Simulation summary

BiSb3Se2Te4 in P1, neutral point defect Bi_Se (next to 1 Bi and 5 Sb), calculated in a cell of 30 atoms by PBE+D3(BJ) → average outward displacement of the defect's nearest neighbors 0.080 Å, maximum change in position of a host atom 0.197 Å
Ta5NbO15 in P1 by r2SCAN → calculated band gap 3.4 eV
Hg2MgTe3 in P3m1, neutral O interstitial, 24-atom cell, from the pure elements by MACE-MPA-0 (machine-learned potential) → formation energy -1.3 eV
HfZrO4 in Cmmm, neutral Hf vacancy, 24-atom cell, from the pure elements by PBE (remark: doubtful) → formation energy 16.9 eV
Hf2CSi in Pmn21, point defect Sb_Si, on 1 of 8 sublattice sites by rev-vdW-DF2 → near-Fermi-level density of states (DOS, window half-width ≈ 0.4 eV) 0.448 states/eV per atom
ordered TiSi0.5Ge0.5(100) in C2/m, film 8.7 angstroms in thickness by r2SCAN (remark: doubtful: it includes the strain energy of another functional's geometry) → specific surface energy 1.0 J/m^2
Mg2GeSiN4 in P21, Fe substituting for Si, 1 in 4 by r2SCAN+rVV10 → net μ_spin per cell 4 Bohr magnetons, highest spin moment of any atom 3.225 Bohr magnetons
RuCoAl2 in R-3m, point defect Zn_Co, on 1 of 8 sublattice sites by r2SCAN → near-Fermi-level density of states (DOS, window half-width ≈ 0.4 eV) 0.352 states/eV per atom
IrInBi(110) in F-43m, film 4.6 angstroms in thickness by PW91 → E_vac − EF 4.2 eV
YTaC2 in R-3m by PET-OMAD-S (machine-learned potential) → min. optical phonon freq. at Γ (imag. as negative) 145.5 1/cm
Ge2BiSbTe5 in Cm, neutral point defect Vac_Te (site 2 of 5), 36-atom cell, μi = μi(pure element) by PBEsol → formation energy 1.1 eV
PdPb2 in I4/mcm, point defect Zn_Pd, on 1 of 8 sublattice sites by PBE → lattice parameter a 7.087 Å, cell parameter along the c axis 5.885 Å, mean dopant-site bond length (CN = 10) 3.031 Å, per-atom volume change ΔV/V0 1.271 %